At the r²SCAN level, Fr$_2$CuF$_6$ (space group Fm-3m) shows a near-E$_F$ spin polarization of 99.74 % and a maximum atom-resolved spin moment of 0.623 μ_B.

At the PBEsol level, WTi$_2$SiC$_4$ (space group Pm) shows a density of states within about 0.4 eV of the Fermi energy of 0.359 states/eV per atom.

At the PBEsol level, a (101) surface slab of Zr$_6$C$_2$N (t$_{film}$ ≈ 10 Å, surface ∥ parent {301}_tet, Si replacing the outermost C) shows a mean nearest-neighbour distance of 2.298 Å, a thickness excluding van der Waals radii of 9.901 Å and a nearest-neighbour distance from a substitution site to the rest of the slab of 2.638 Å.

At the r²SCAN level, iodine at the tellurium position (ITe) (site 2 of 3) in Cd$_8$Se$_3$Te$_5$ (space group Cm) (substitution level 1/10) shows a unit-cell edge length a of 9.099 Å, a b of 18.18 Å, a c of 7.899 Å, an average nearest-neighbor distance at the 4-coordinate dopant site of 3.087 Å and a volumetric strain based on volume per atom of 2.025 %.

According to r²SCAN, silver at the mercury position (AgHg) (site 2 of 3) in Hg$_3$Zn$_3$S$_4$Se$_2$ (space group Cm) (substitution level 1/9) has a unit-cell edge length a of 15.02 Å, a b of 3.981 Å, a c of 9.768 Å, an average nearest-neighbor distance at the 4-coordinate dopant site of 2.536 Å and a volumetric strain based on volume per atom of -0.827 %.

According to r²SCAN, Sr$_2$HgAsSb (110) (space group Cmc2$_1$) (8.8 Å thin film) has an electron affinity χ of 2.13 eV.

According to r²SCAN, the (110) surface of Ca3Mg2Ag (space group P4/mmm) (10.5 Å film) has a mean nearest-neighbour distance of 3.193 Å, a vertical distance between the film's topmost and bottommost nuclei of 8.536 Å and a minimum interatomic distance of 3.048 Å.

At the MS1 level, a neutral palladium-on-molybdenum antisite (PdMo) (next to 1 Mo and 11 Pd) in Mo$_3$Pd$_{13}$ (space group Amm2) (32-atom cell, Mo-rich growth conditions) (remark: doubtful: it includes the strain energy of another functional's geometry) shows a formation enthalpy of 0.18 eV.

At the HSE06 level, bismuth at the barium position (BiBa) in scheelite-type barium tungsten oxide (space group I4$_1$/a) (substitution level 1/4) (remark: doubtful: it includes the strain energy of another functional's geometry) shows a ΔE$_{sub}$ of 7.21 eV.

At the mBEEF level, scandium at the copper position (ScCu) in copper(II) metasilicate (CuSiO$_3$) (space group Pmma) (8.33% Sc substitution) (remark: not the ground state) shows a net spin magnetisation per cell of 10 μ_B and a maximum atom-resolved spin moment of 0.700 μ_B.

According to HSEsol, Y$_6$In$_2$O (space group Fm-3m) has a density of states within about 0.4 eV of the Fermi energy of 0.750 states/eV per atom.

At the PBEsol level, the (100) surface of KPdH (space group Cmcm) (8.2 Å film) shows an electron affinity χ of 2.75 eV.

At the PBEsol level, Au$_5$In (space group P2/m) shows a V/N of 17.6 A^3/atom.

According to PBEsol+D3(BJ), SbP$_5$ (space group P2$_1$/m) has a density of states within about 0.4 eV of the Fermi energy of 0.132 states/eV per atom.

At the MACE-MPA-0 (machine-learned potential) level, gold at the nickel position (Au$_{\mathrm{Ni}}$) (11-fold site) in VNi (space group Pnma) (substitution level 1/16) shows a ΔE$_{sub}$ of 0.90 eV.

At the r²SCAN level, a neutral scandium-site vacancy (VSc) (13-fold site) in YSc$_2$Zn (space group P4mm) (32 atoms/cell) shows an average outward displacement of the defect's nearest neighbors of 0.035 Å and a maximum atomic displacement in the host lattice of 0.063 Å.